First-principles data

At the LDA level, GaAl (R-3m, no. 166) (+1.5% isotropic strain within the (10-10) plane) shows a calculated electronic band gap of 0.00 eV.

At the PBEsol level, a sheet of AlNbAs2Br2 (+0.8% biaxial strain in its plane) shows a strain-induced change in total energy of 0.478 meV/atom and an avg. in-plane σ2D (tension > 0) of 0.352 N/m.

At the PBE level, hcp Ag (P6₃/mmc, no. 194) (+1.5% biaxial strain in (0001), no Poisson relaxation) shows a calculated electronic band gap of 0.00 eV. Experimentally, unstrained Ag (Fm-3m) has a band gap of 0 eV (a metal, no gap).

At the PBE level, In2GaAlO6 (R3) (+0.8% biaxial strain in the (0001) plane) shows an a of 5.333 Å, a length of lattice vector c of 13.85 Å, a volumetric mass density of 6.168 g/cm3, an avg. NN distance rNN of 2.004 Å, a minimum first-shell coordination distance d_min of Al of 1.958 Å and a d_max from Al to its first coordination shell of 1.988 Å.